{"formula": "Al₇La₆", "sg": "R3̄m", "case": "(101̄1) surface, 9.9 Å film", "xc": "PET-OMAD-S (machine-learned potential)", "specific surface energy [J/m^2]": 0.87}
{"formula": "Sc5Sb4S", "sg": "I4/mmm", "case": "(100) surface, 6.0 Å film", "xc": "PET-MAD-S 1.6 (machine-learned potential)", "specific surface energy [J/m^2]": 1.16}